Computed values

Within r2SCAN, Lu₄Nb₃VO₁₆ in C2, no. 5 is found to have an E_f of -3.37 eV/atom.

Within r2SCAN, ThTc₂ in Fd3̄m, no. 227 is found to have an E_f of -0.07 eV/atom.